| compound | space group | case | theory | remark | result |
|---|---|---|---|---|---|
| monoclinic HfO2 | #14 | cobalt at an interstitial site (Co_i), net spin moment: 1 μB for charge +2, 2 μB for charge +1 | r2SCAN meta-GGA | - | total mass-weighted distortion ΔQ (+2/+1) 2.09 amu^½ Å; peak atomic displacement for the +2/+1 charge-state pair 0.14 Å |
| beta-Si3N4 | #176 | rhodium-for-silicon substitution (Rh_Si), net spin moment: 0 μB for charge -3, 1 μB for charge -4 | HSE06 hybrid DFT | one charge is never the lowest (negative U); the spin is unsure; an unsure charge correction | total mass-weighted distortion ΔQ (-3/-4) 2.94 amu^½ Å; peak atomic displacement for the -3/-4 charge-state pair 0.24 Å |